Calculated properties

1. interstitial nitrogen within the layer of free-standing single-layer 2H-MoSe₂: HSE06 (remark: the same atoms are lower as another defect; such sites, shapes and spins missed their lab check) nearest-neighbor N–Mo distance in charge state -1 1.94 angstrom, net atomic charge of N from Bader analysis, charge state -1 -1.24 e